At the r2SCAN level, a Re dopant on a Mg site in magnesium oxide (MgO) (Fm-3m) shows a nearest-neighbour Re–O distance, charge state +3 of 1.97 Å, a Δr(Re) from the lattice site, q = +3 of 0.01 Å, a nearest-neighbour Re–O distance, charge state +2 of 2.06 Å, a Δr(Re) from the lattice site, q = +2 of 0.00 Å, a nearest-neighbour Re–O distance, charge state +1 of 2.09 Å and a Δr(Re) from the lattice site, q = +1 of 0.01 Å.

According to r2SCAN, interstitial Pt in alpha-quartz SiO2 (P3221) (net spin 1 μB at charge -1 and 0 μB at charge -2, in a metastable form at charge -2) (remark: one charge is never the lowest (negative U); this method missed its lab check) has a transition level ε(-/2-) measured from the VBM of 5.24 eV and a transition level ε(-/2-) measured down from the CBM of 1.36 eV.

At the PBE0-D3(BJ) level, gaseous Zn(nacnac)2 (nacnac: N,N'-dimethyl-2,4-pentanediiminato) shows a d_Zn-N (central atom-ligand bond) of 1.974 Å, an IAO charge on the central Zn of 1.46 e and a Bader partial charge on the Zn centre of 1.21 e.

According to a collision-limit estimate on CCSD(T)//PBE0-D3(BJ), the gas-phase reaction MoCpH(CO)3 → MoCpH(CO)2 + CO (remark: not checked against measurements; a ground state's spin is unsure) has a log10 of an upper bound on the high-pressure rate constant in s⁻¹ at 200 °C of -5.3, a log10 of an upper bound on the high-pressure rate constant in s⁻¹ at 300 °C of -1.3 and a log10 of an upper bound on the high-pressure rate constant in s⁻¹ at 400 °C of 1.5.

At the r2SCAN+rVV10 + harmonic transition-state theory on rescaled r2SCAN geometries and vibrations level, I diffusing interstitially in titanium nitride (TiN) (Fm-3m) (at rest I takes a site of N and pushes that atom out, under 1 bar each of HI and H2, as if the solution stayed dilute and no compound formed) (remark: not checked against measurements; the small cell strains the interstitial, raising its energy; the small cell strains the saddle, raising its energy; a lower path may have been missed) shows a log10 permeability in atoms/(m·s) at 100 °C of -238.6, a log10 permeability in atoms/(m·s) at 400 °C of -124.7 and a log10 permeability in atoms/(m·s) at 800 °C of -71.8.

At the PBEsol level, adsorbed atomic Cl on the (0001) surface of ruthenium (Ru) (P63/mmc) (unreconstructed, with the A step (close-packed, with a square microfacet), on the vicinal (01-19) surface with terraces 10.5 Å wide on average, between A and B steps in turn, one Cl per 8.1 Å of step, with Cl at the step, bonded to 1 Ru of the step's edge) (remark: not checked against measurements; on a coarse k-mesh; may be a saddle) shows a relative energy ΔE with respect to the preferred site at the step of 0.51 eV.

According to CCSD(T)//ωB97X-D3(BJ), the gas-phase dissociative electron attachment e⁻ + Si2H3 → SiHSiH⁻ + H (parent molecule: disilenyl radical) (remark: not checked against measurements) has a thermochemical threshold E_th(0 K) of 1.01 eV.

At the r2SCAN+rVV10//rev-vdW-DF2 level, the splitting of C2H6* into 2 CH3* on the IrSi(011) slab terminated by Si atoms (axes ordered b < a < c) (remark: the same calculation in rev-vdW-DF2 missed its lab check) shows a reaction barrier measured from the adsorbed reactant of 2.08 eV and a transition-state energy relative to the gas-phase reactant of 1.78 eV.

According to HSE06-D3//r2SCAN+rVV10, MeCHO adsorbed on Si0.5Ge0.5(100)-(2×1), with one H on each dimer atom (coverage 0.82 per nm², reacted: C2H5O (with H from the surface, on Si)) (remark: not checked against measurements; one random arrangement of the alloy; other products may be lower) has an adsorption energy with surface reaction, referenced to the gas-phase molecule (exothermic negative) of -1.88 eV.

At the r2SCAN+rVV10 level, a free-standing (011) film of 8 cation layers cut from polar orthorhombic (Pca21) Hf0.5Zr0.5O2 (polar axis c, Hf and Zr in alternate planes, with 2 × (O replaced by 2 F) on each face per 37 Å² cell) (remark: not checked against measurements) shows an average M–O_3c bond length on the positive polar face of 2.09 Å and an average Bader charge on O atoms bonded to 3 cations at the positively polarized surface of -1.30 e.

At the r2SCAN+rVV10 level, the reaction Si-O + HF → Si-F + H-O of one molecule with one Si-O bond in amorphous-phase Si2N2O (at one 1.64 Å bond picked as typical, with the attacked Si bonded to 1 O and 3 N, and the leaving O to 2 Si at an angle of 122° to the bond, with the molecule beside it, before it reacts) (remark: a learned potential made the glass) shows a Si–O distance (attacked atom to leaving atom) of 1.64 Å, a Si–F_mol distance at the attacked Si of 3.93 Å, a distance between the attacking molecule's fluorine and the transferring hydrogen of 0.98 Å and a distance between the leaving O and the transferred H of 3.13 Å.

According to HSE06, F at an interstitial site in monoclinic hafnium oxide (net spin 2 μB at charge +1 and 1 μB at charge 0, in a metastable form at charge +1) (remark: the same atoms are lower as another defect; the host itself traps this carrier about as well) has a transition level ε(+/0) measured from the VBM of 0.32 eV and a donor ionization energy (+/0) of 5.40 eV.

According to HSE06, Zn on Si's site in diamond cubic Si (Fd-3m) (charge 0, spin 1, about C3v symmetry, nucleus: Si with 3 Si at 2.33 to 2.35 Å and 1 Zn at 2.45 Å, 2.45 Å from the atom with the most spin, mean of 3 alike) (remark: the ground state is unsure; sensitive to the k-mesh) has a spin-up minus spin-down electron count in the atom's Voronoi cell of 0.240 electrons, an atomic s spin population ρ_s (PAW sphere) of 0.011 electrons, a p-projected spin magnetization within the atom's PAW sphere of 0.098 electrons and an atomic d spin population ρ_d (PAW sphere) of 0.003 electrons.

According to DD-r2SCAN, a vacancy of O in cubic Y2O3 (Ia-3) (net spin 0 μB at charge +2 and 1 μB at charge +1) (remark: such values missed their lab check) has a luminescence band width at 0 K for capture of an electron by the defect with charge +2 of 0.51 eV.

According to r2SCAN molecular dynamics, the recoil ejection of Se from the surface of ML WSe2 (kick 25° from the outward normal at a random open azimuth to the Se atom, which has 3 Se-W bonds to the surface and is outermost, 1.51 nm² cell at 0 K, one trajectory after a recoil of 6.472 eV) has a height of the Se atom above its initial position at 14.73 fs of 0.51 Å, a height of the Se atom above its initial position at 34.99 fs of 1.06 Å, a height of the Se atom above its initial position at 59.7 fs of 1.52 Å, a height of the Se atom above its initial position at 100.56 fs of 2.05 Å, a height of the Se atom above its initial position at 142.56 fs of 2.53 Å and a height of the Se atom above its initial position at 190.56 fs of 3.03 Å.

At the PBEsol level, a single O adatom on Ir(111) (remark: the same calculation in r2SCAN+rVV10 missed its lab check on barriers) shows a lowest-barrier direction's hop activation energy of 0.541 eV.

According to a mean-field microkinetic model on optB88-vdW//rev-vdW-DF2 (worse than guessing on published processes), Al3Ti-on-Al3Ti(110) thermal ALD (Al termination, Ti(CH3CH(CH3)O)4 first, Al(CH3)2Cl second, H2 third) (doses: 10 Pa for 2 s then 100 Pa for 10 s then 100 Pa for 10 s, with 5 s purges) (remark: this model missed its lab check; the model has no sink for the precursor's carbon, so any that stays limits growth; saturation is unsure, as dense layers rebuild the surface; no growth of Al3Ti, with solid Al2O3 favoured; that may be false, as this functional puts deposition too far uphill; not yet steady) has a net Al atom uptake per ALD cycle at 200 °C of -0.0066 atoms/nm² and a net Ti atom uptake per ALD cycle at 200 °C of 0.00 atoms/nm².

According to PBEsol, the open step along [11-2] on the (111) surface of scandium trialuminide (Al3Sc) (L12 structure, unreconstructed, one layer high, from the vicinal (243) surface with terraces 8.6 Å wide, lowest-energy edge termination in PBEsol at midway chemical potentials, whose least coordinated atom is Sc with 6 neighbours, with 0.33 more Sc atoms per period than the crystal and its terraces would have, for the Sc atom with 11 neighbours within 3.46 Å) has an outward relaxation perpendicular to the vicinal surface relative to the bulk-terminated position of 0.01 Å, an average bond length change relative to bulk of 0.4 % and a centre of the occupied d band (ε_d − E_F) of -1.65 eV.

According to r2SCAN on r2SCAN+rVV10 geometries, the reaction Si-O + H2O → Si-OH + H-O of one molecule with one Si-O bond in amorphous-phase ZrSiO4 (at one 1.58 Å bond picked as typical, with the attacked Si bonded to 4 O, and the leaving O to 1 Si and 1 Zr at an angle of 140° to the bond) (remark: barely checked against measurements; a learned potential made the glass; other bonds change too; probably about 0.2 eV too low, to judge by coupled cluster on molecules; the search is unsure in glasses with a metal; the attacked bond doesn't fully break) has a transition state energy E_TS (referenced to the free gas and pristine glass) of 1.32 eV.

At the ωB97M-V/SMD//B3LYP-D4 with 12 explicit outer waters and a learned potential's vibrations level, the aqueous conversion of [Mn(HO2)3(H2O)3]⁻ (octahedral, sextet, ligand bound by 2 O and 1 OH, protonated at O ×2 and coordinated O) to [Mn(HO2)2(H2O2)(OH)(H2O)]⁻ (trigonal bipyramidal, sextet, ligand bound by 2 O and 1 OH, protonated at O ×3 and coordinated O) (balanced by liquid water; ligand, in any protonation state: peroxide) (remark: not checked against measurements; unsure by about 10 kJ/mol) shows a standard ΔG at 25 °C of 20.0 kJ/mol.

According to r2SCAN+rVV10 on rescaled rev-vdW-DF2 geometries, Hf in place of one Cu atom 2.5 Å below the Cu(110) surface (remark: the same calculation in rev-vdW-DF2 missed its lab check on pure metals) has a substitution energy of Hf for Cu relative to bulk Hf and bulk Cu of 0.14 eV and a segregation energy relative to the equivalent site 3.7 Å below the surface (negative if this site is favored) of -0.33 eV.

According to r2SCAN, a Zn atom (bonded to 4 O at 1.93 to 2.00 Å) in amorphous In-Ga-Zn oxide (In:Ga:Zn = 3:1:2) (defect-free, quenched sample 1) (remark: such values missed their lab check; a learned potential made the glass) has a ⁶⁷Zn NQCC (C_Q) of 21.7 MHz and an electric field gradient asymmetry parameter of 0.51.

At the rev-vdW-DF2 level, AlCpI adsorbed on Al/Co-terminated CoAl(110) shows a d(Al–I) in the adsorbate of 2.53 Å.

At the ωB97X-D3(BJ) level, gaseous CrF5 (name: chromium pentafluoride) shows a ZPVE of 0.344 eV, a lowest harmonic vibrational frequency of 85 cm^-1 and a highest harmonic vibrational frequency of 854 cm^-1.

According to r2SCAN+rVV10//rev-vdW-DF2, Ta(CH3O)4(ads) on TaSi2(10-12) with Si termination (remark: the same calculation in rev-vdW-DF2 missed its lab check) has an E_f (vs. Ta(s), CH4(g), H2O(g), H2(g)) of -0.20 eV.

According to r2SCAN ΔSCF, an O atom (of a hydroxyl; neighbours In at 2.13 Å (which has 5 O), In at 2.14 Å (6 O); H at 0.965 Å; 0.96 Å from the defect) at interstitial H (charge +1; as a hydroxyl; nearest metals In at 2.6 Å, In at 2.7 Å, Zn at 3.0 Å, Zn at 3.6 Å and Zn at 3.8 Å) in reduced-density amorphous InGaZnO4 (ρ = 4.75 g cm⁻³) (remark: a learned potential made the glass; without the cell's charged background, about 0.2 eV higher per unit of positive charge) has an oxygen 1s core-level binding energy minus its mean value in the film without defects of 1.99 eV.

At the LAK on r2SCAN geometries level, a Zn atom (bonded to 4 O; 3.43 Å from the defect) at an O vacancy holding one H (charge +1; as H on metal; the missing O was bonded to 1 Ga and 2 Zn; nearest metals Ga at 1.7 Å, Zn at 1.9 Å, Zn at 2.9 Å, Ga at 3.4 Å and Zn at 3.4 Å) in amorphous multicomponent oxide with In, Ga and Zn cations in a mole ratio of 1:1:4 (remark: such values missed their lab check; a learned potential made the glass; the sign means little, as η is near 1) shows a ⁶⁷Zn NQCC (C_Q) of 23.6 MHz.

According to r2SCAN + Boltzmann transport with a constant relaxation time, Ag5RbSe3 (P4/nbm) (r2SCAN structure) (remark: this method missed its lab check on Hall coefficients for a constant mean free path; its Fermi surface is small, so slight doping could change this greatly; a component's sign depends on the scattering that is assumed; so anisotropic that a polycrystal's value can lie far from the mean) has a 295 K ordinary Hall coeff. (low field, B along a, − for electrons, + for holes) of -811 ×10⁻¹⁰ m³/C, an ordinary Hall coefficient R_0 in the low-field limit (T = 295 K, H ∥ c, negative for electrons) of -600 ×10⁻¹⁰ m³/C and an ordinary Hall coefficient R_0 in the weak-field limit at 295 K, averaged over directions (negative for electron-like carriers) of -741 ×10⁻¹⁰ m³/C.

According to HSE06 on r2SCAN geometries, an O atom (bonded to 2 In and 1 Ga; 3.44 Å from the defect) at an O vacancy holding one H (charge -1; as H on metal; the missing O was bonded to 2 In and 1 Ga; nearest metals Ga at 1.7 Å, In at 2.1 Å, Zn at 2.7 Å, In at 3.4 Å and Zn at 3.5 Å) in amorphous multicomponent oxide with In, Ga and Zn cations in a mole ratio of 4:2:3 (remark: such values missed their lab check; a learned potential made the glass; it may ionize in a larger cell; metals trap two of the electrons, and in HSE06 such forms are almost never as stable as charge +1; includes a lasting rearrangement of the glass) has a NQCC C_Q for ¹⁷O of 4.65 MHz.

According to rev-vdW-DF2, the reaction of adsorbed RhCl(PF3)2 with adsorbed AlH3 to form adsorbed Rh(PF3)2 and AlH3Cl on Rh(111) has a rhodium-chlorine distance in the activated complex (bond being broken) of 2.62 Å, a Cl···Al distance in the TS geometry (bond making) of 2.91 Å, an abs(ν_imag) at the TS, rigid slab of 56 cm^-1, a net atomic Bader charges summed over the adsorbate in the transition state of 0.41 e and a ZPE correction to E_a,fwd of -0.01 eV.

According to RPBE//rev-vdW-DF2, Ni(cyclo[CCHCHCHCH]) adsorbed on Ni/Si-terminated NiSi(010) (axes b < a < c) (remark: the same calculation in rev-vdW-DF2 missed its lab check) has a formation energy w.r.t. Ni(s) + CH4(g) + H2(g) of 6.03 eV.

According to r2SCAN on HSE06 geometries, a Zr vacancy in monoclinic zirconia (charge -3, spin 1/2, about C1 symmetry, nucleus: Zr with 7 O at 2.04 to 2.29 Å, 2.06 Å from the atom with the most spin) (remark: this charge is never the stable one; the isotropic part lacks core polarization; in a test radical the isotropic part was over 25% off the all-electron value) has an axial hyperfine parameter b of ⁹¹Zr (defined by A∥ = a + 2b) of -1.70 MHz.